Computed values

At the HSE06+BSE level, RaBa₃F₈ (Pm3̄m) shows a refractive index n at 589 nm with electron-hole interaction of 1.603.